Calculated properties

In experiments on U5Ge3 (P63/mcm), the formation enthalpy is -56.2 kcal/mol (298 K). Calculations on tetragonal U₅Ge₃ (I4/mcm) (non-spin-polarized) with r2SCAN meta-GGA yield an E_f of -0.12 eV/atom.
Calculations on orthorhombic MgAlSbSe (Pca2₁) with r2SCAN+rVV10 yield a volume per atom of 27.7 Å3/atom.